Calculated properties

The (101) surface of TiCo8 in I4/mmm (9.5 Å film) was studied in r2SCAN (remark: doubtful), where its workfunction equals 4.43 eV.